Computed values

Q: What does r²SCAN give for the W2N (fcc metal with ordered N in half of its octahedral holes)(001) / fcc Rh(111) junction (listed from the bottom up, matched at 5:15 surface cells, strained by up to 1.5%, each crystal's close-packed rows turned from the last one's by 4°) (remark: an idealized interface)?
A: The net Bader charge per unit area of the lower W2N is 3.6 e/nm² and the areal Bader charge density of the top Rh is -3.6 e/nm².